Simulation summary

compound & space group & system & functional & result \\
\hline
Ga$_2$NAs & P$\bar{4}$m2 & - & PET-OMAD-S (machine-learned potential) & formation energy -0.17 eV per atom \\
PtNi$_3$GeSi$_3$ & Pm & - & DFT (PBEsol) & DOS within ~0.2 eV of E$_F$ 0.295 states/eV per atom \\
Sn$_3$CO$_8$ & C2 & - & SevenNet-0+D3(BJ) (machine-learned potential) & frequency of the lowest Γ-point optical mode (negative values denote imaginary frequencies) 57.68 cm⁻¹ \\
WS3 & Pm-3m & - & WC & DOS within ~0.2 eV of E$_F$ 0.645 states/eV per atom; avg. Fermi velocity v$_F$ 5.260 10⁵ m/s \\
TiNbGe4 & F222 & -1.5% biaxial strain in the (001) plane & DFT (PBE) & maximum distance from Nb to its first-shell neighbors 2.868 Å; strain perpendicular to the (001) plane 0.634 % \\
TiMoCN & P3m1 & - & DFT (PBE) & volume per atom 10.3 Å³/atom \\
Sc$_2$Ge$_2$S$_5$ & P$\bar{3}$m1 & - & rev-vdW-DF2 & volume per atom 20.7 Å³/atom \\
Ti2RuCu & P21/m & - & r2SCAN meta-GGA & formation energy -0.23 eV per atom \\